intermetallic Pd7Co in Fm-3m by MACE-MPA-0 (machine-learned potential) -> incompressibility 152 GPa
tin germanide SnGe in C2/m, pressurized to 4 GPa by HSEsol -> calculated lowest direct band-gap energy E_dir 0.549 eV
Sr2CN2F2 in P-3m1, under uniaxial strain of +1% in the [1-100] direction by optB88-vdW -> V/N 16.9 Å³/atom
intermetallic NbV2Au3 in P4/mmm by MACE-MPA-0 (machine-learned potential) -> incompressibility 163 GPa
intermetallic TaCo2Ga in I4/mmm by HSE03 -> net magnetization 0.50 Bohr magnetons per atom
tin silicide SnSi3 in P-4m2, under uniaxial strain of +3% in the [100] direction by PET-MAD-S 1.6 (machine-learned potential) -> V/N 23.8 Å³/atom
potassium silver chloride KAg2Cl3 in Immm by SevenNet-l3i5 (machine-learned potential) -> heat of formation -0.98 eV atom⁻¹
Sr4H5F3 in P-43m by PET-OMAD-S (machine-learned potential) -> V/N 16.0 Å³/atom
TiWSSe3 in P3m1 by r2SCAN+D3(BJ) -> heat of formation -0.96 eV atom⁻¹
Ba3Sc2ZrS5O4 in P1 by hybrid DFT (HSE06) -> V/N 20.7 Å³/atom
hafnium niobium nitride Hf2NbN2 in R3m by hybrid DFT (HSE06) -> calculated band gap 0.00 eV
intermetallic Ru2CuAl3 in Cmmm by PET-OMAD-S (machine-learned potential) -> lowest Γ-point phonon frequency excluding acoustic modes (imaginary reported as negative) 137.6 cm⁻¹